Simulation summary

Calculations on Zn substituting for Pd in NpPd3 in Pm-3m (1 in 24) with HSE06 yield a density of states N(E) averaged over approximately E<sub>F</sub> ± 0.4 eV of 0.206 states/eV per atom, a total spin magnetic moment of the cell of 0.000 μ_B and a largest single-site spin moment (m<sub>max</sub>) of 3.648 μ_B.
With GGA-PBEsol, we obtain for a neutral V<sub>As</sub> center (next to 3 Au and 6 Ca) in trigonal CaAuAs in P31m (simulation box of 27 atoms) a density of states N(E) averaged over approximately E<sub>F</sub> ± 0.4 eV of 0.227 states/eV per atom.
Calculations on G-phase Ti<sub>6</sub>Co<sub>7</sub>Al<sub>16</sub> with rMS-RPBEl yield a density of states N(E) averaged over approximately E<sub>F</sub> ± 0.4 eV of 0.729 states/eV per atom.
Calculations on monoclinic Si<sub>2</sub>GeC<sub>2</sub> in Cm with AM05 yield a density of states N(E) averaged over approximately E<sub>F</sub> ± 0.4 eV of 0.088 states/eV per atom.
Calculations on a neutral Te<sub>i</sub> center in rhombohedral Ti<sub>2</sub>SbTe<sub>2</sub> in R-3m (simulation box of 35 atoms) with r2SCAN+D3(BJ) yield a density of states N(E) averaged over approximately E<sub>F</sub> ± 0.4 eV of 0.670 states/eV per atom.
Calculations on an In<sub>Mo</sub> center in hexagonal NbMoS<sub>2</sub>Se<sub>2</sub> in P-6m2 (sublattice concentration 1/4) with rev-vdW-DF2 yield a density of states N(E) averaged over approximately E<sub>F</sub> ± 0.4 eV of 0.704 states/eV per atom.
With r²SCAN, we obtain for a neutral Ge<sub>Si</sub> center (site 3 of 5) in triclinic Sn<sub>2</sub>Si<sub>5</sub>C<sub>2</sub>Ge<sub>5</sub> in P1 (simulation box of 28 atoms) a density of states N(E) averaged over approximately E<sub>F</sub> ± 0.4 eV of 0.102 states/eV per atom.
With GGA-PBEsol, we obtain for cubic BaNbO<sub>3</sub> (remark: doubtful: the k-mesh, or the interpolation on it, may be too coarse) a density of states N(E) averaged over approximately E<sub>F</sub> ± 0.4 eV of 0.281 states/eV per atom.
Calculations on Mn2CoCu3Ni2 in Fmmm with GGA-PBEsol yield a density of states N(E) averaged over approximately E<sub>F</sub> ± 0.4 eV of 0.723 states/eV per atom, a DOS spin polarization near E<sub>F</sub> of 14.54 %, a largest single-site spin moment (m<sub>max</sub>) of 3.281 μ_B and an enthalpy of mixing ΔH<sub>mix</sub> from the P4/mmm end members MnCo<sub>2</sub>Ni and MnCu<sub>2</sub>Ni of 6.230 meV/atom.
With LAK, we obtain for monoclinic AlTa<sub>2</sub>W<sub>5</sub> in Pm a density of states N(E) averaged over approximately E<sub>F</sub> ± 0.4 eV of 0.517 states/eV per atom.
With r2SCAN+D3(BJ), we obtain for a neutral V<sub>Sb</sub> center in hexagonal Ba<sub>3</sub>Sr<sub>2</sub>Sb<sub>3</sub> in P6<sub>3</sub>/mcm (simulation box of 32 atoms) a density of states N(E) averaged over approximately E<sub>F</sub> ± 0.4 eV of 0.479 states/eV per atom.
Calculations on a neutral Mg<sub>Li</sub> center in cubic LiMgPtSb in F-43m (simulation box of 32 atoms) with GGA-PBEsol yield a density of states N(E) averaged over approximately E<sub>F</sub> ± 0.4 eV of 0.244 states/eV per atom.
Calculations on Au substituting for Pd (site 3 of 3) in La2Pd4GaAs3 in C222 (1 in 12) with optB88-vdW yield a density of states N(E) averaged over approximately E<sub>F</sub> ± 0.4 eV of 0.469 states/eV per atom.
Calculations on monoclinic ZrV<sub>7</sub>C<sub>4</sub>S<sub>4</sub> in C2/m (closely spaced dopants) with HSE06 yield a density of states N(E) averaged over approximately E<sub>F</sub> ± 0.4 eV of 0.364 states/eV per atom.
Calculations on triclinic InAg<sub>8</sub>Te<sub>6</sub> in P1 (closely spaced dopants) with HSE06 yield a density of states N(E) averaged over approximately E<sub>F</sub> ± 0.4 eV of 0.221 states/eV per atom.
Calculations on a neutral V<sub>Zr</sub> center in trigonal Zr<sub>2</sub>TaNbTe<sub>8</sub> in P-3m1 (simulation box of 36 atoms) with optB88-vdW yield a density of states N(E) averaged over approximately E<sub>F</sub> ± 0.4 eV of 0.565 states/eV per atom.